DFT results

Task: estimate the HSE06@PBE result for Al3As2Ga3PSb3 (space group No. 157).
Answer: calculated VBM–CBM gap 0.73 eV